First-principles data

1. Al3CuPd (Cmc21, no. 36): r2SCAN ΔEf -0.4 eV atom⁻¹
2. C10H7F3N2O2 (P21, no. 4): r2SCAN+rVV10 ΔEf -0.3 eV atom⁻¹
3. In3Y2La (P4/mmm, no. 123): r2SCAN ΔEf -0.6 eV atom⁻¹
4. C6H4Cl2CoN2 (Pnma): r2SCAN+rVV10 ΔEf -0.1 eV atom⁻¹
5. TbIr4B4 (P42/n): r2SCAN ΔEf -0.6 eV atom⁻¹
6. TiGeSe3 (Pnma, no. 62): r2SCAN+rVV10 ΔEf -0.9 eV atom⁻¹
7. RaGeTeO6 (P-6c2, no. 188): r2SCAN ΔEf -1.9 eV atom⁻¹
8. AgSb(SO4)2 (R-3): r2SCAN ΔEf -1.2 eV atom⁻¹